MS1 gives C4NbScZr2 (P-1, triclinic) a calculated band gap of 0.0 eV. PBE0 predicts that M-GdNbO4 (uniaxial [010] strain of +2%) has a magnetic moment of 1.2 μB/atom. r²SCAN predicts that CSbV2 (P63/mmc, hexagonal) has an elastic constant C33 of 242.6 GPa, an elastic constant C44 of 35.23 GPa, a Poisson's ratio (Hill average) of 0.358, a longitudinal speed of sound in a polycrystal of 5.488 km/s, a transverse speed of sound in a polycrystal of 2.582 km/s and an elastic Debye temperature of 362.9 K. MACE-MPA-0 (machine-learned potential) gives RhCo2Ni (Pmm2) a shear modulus (Hill average) of 99.78 GPa, a Young's modulus (Hill average) of 259.9 GPa, a Poisson's ratio (Hill average) of 0.302, a longitudinal speed of sound in a polycrystal of 6.013 km/s, a transverse speed of sound in a polycrystal of 3.201 km/s and an elastic Debye temperature of 466.2 K. LDA gives FePd3B4 (Pmm2) (spins up-up-down) a largest spin moment on one atom of 1.023 μB. GGA-PBEsol gives NiPb2Sr (Cmcm, orthorhombic) (at a pressure of 1.5 GPa) a density of states within about 0.2 eV of the Fermi level of 0.587 states/eV per atom. r²SCAN gives TlNiAlF6 (P312) (+2.4% biaxial strain in the (0001) plane) a volume of 16 Å³/atom. MACE-MPA-0 (machine-learned potential) gives CoGePdSi3 (R3m, rhombohedral) (lattice fixed to that of CoNiGeSi3) an elastic constant C44 of 17.60 GPa, a Poisson's ratio (Hill average) of 0.458, a longitudinal speed of sound in a polycrystal of 6.164 km/s, a transverse speed of sound in a polycrystal of 1.719 km/s and an elastic Debye temperature of 243.6 K.